DFT results

PuNa6O6 [R-3]
functional: r2SCAN+U
first-neighbor distance r(Pu–O): 2.09 angstrom
first-neighbor distance r(Na–O): 2.29 angstrom

Fe2V3 [P4/mmm]
functional: DFT-r2SCAN
first-neighbor distance r(V–Fe): 2.54 angstrom
closest V–V contact distance: 2.56 angstrom

PuKF6 [P-31c]
functional: r2SCAN+U
first-neighbor distance r(Pu–F): 2.06 angstrom
first-neighbor distance r(K–F): 2.64 angstrom

AgFrGeO3 [C2/m]
functional: DFT-r2SCAN
first-neighbor distance r(Ge–O): 1.73 angstrom
first-neighbor distance r(Ag–O): 2.06 angstrom
first-neighbor distance r(Fr–O): 3.08 angstrom